Calculated properties

At the r2SCAN+rVV10 level, P63/mmc Mg(0001) on P63mc MoN(11-20) shows an interface separation energy of 2.25 J m-2, a minimum atom–atom distance between film and substrate of 2.12 angstrom and a contact potential difference (CPD) of -0.250 eV. At the r2SCAN+rVV10 with HSE06 band edges level, P63/mmc MoSe2(0001) on R-3m Bi2Te2S(0001) shows a valence band offset of MoSe2 with respect to Bi2Te2S of 0.0955 eV and a conduction band offset of MoSe2 with respect to Bi2Te2S of 1.26 eV. At the r²SCAN level, Pd on InAs(001) shows an areal energy density of the interface of -0.754 J m-2. According to r2SCAN+rVV10 with HSE06 band edges, KCl(110) (Fm-3m) on top of Zn2SnO4(100) (Imma) [spinel (110)], coincidence cell 2 has a valence band offset of KCl with respect to Zn2SnO4 of -1.26 eV and a conduction band offset of KCl with respect to Zn2SnO4 of 2.52 eV. At the r2SCAN+rVV10 with HSE06 band edges level, MoS2 monolayer on an IrO2(110) electrode (remark: this method failed a lab check: a barrier's change between two contacts, against spectra) shows an n-type SBH of 1.08 eV and a p-type SBH of 0.997 eV. According to r2SCAN+rVV10 with HSE06 band edges, CdTe(110) (F-43m) on top of Mg2Sn(110) (Fm-3m) has a valence band offset of CdTe with respect to Mg2Sn of -1.42 eV and a conduction band offset of CdTe with respect to Mg2Sn of -0.173 eV. At the r2SCAN+rVV10 level, a Mg(0001) (P6_3/mmc)/Pd2Si(11-21) (P-62m) stack shows an interface separation energy of 2.32 J m-2, a minimum atom–atom distance between film and substrate of 2.51 angstrom and a contact potential difference (CPD) of -1.21 eV. According to r2SCAN+rVV10, a SrPd2(100) (Fd-3m)/LiBr(100) (Fm-3m) stack has a minimum atom–atom distance between film and substrate of 2.76 angstrom and an interface dipole barrier of 0.618 eV. According to r2SCAN+rVV10, a Ti2AlC(0001) (P6_3/mmc)/GaAs(111)B (F-43m) stack has a minimum atom–atom distance between film and substrate of 2.54 angstrom and an interface dipole barrier of -0.510 eV. According to HSE06, SrCdPF [P4/nmm, tetragonal] has a valence band complexity factor Nv*K* from HSE06 of 5.7, a smallest principal hole effective mass (HSE06) of 0.47 m_0, a minimum vertical separation between the two highest valence bands near the VBM (HSE06) of 0.04 eV, an assured Nv*K* for holes (HSE06) of 5.0 and an assured hole density-of-states effective mass (HSE06) of 1.95 m_0. According to r2SCAN+rVV10, a NaCl(100) (Fm-3m)/CaF2(110) (Fm-3m) stack, coincidence cell 2 has an interface separation energy of 0.334 J m-2, a minimum atom–atom distance between film and substrate of 2.33 angstrom and an interface dipole barrier of 0.556 eV. At the r2SCAN+rVV10 with HSE06 band edges level, P63/mmc Mg(0001) on Pm-3m ScF3(100) (remark: this method failed a lab check: a barrier's change between two metals on one substrate) shows an n-type SBH of 1.19 eV and a p-type SBH of 7.60 eV.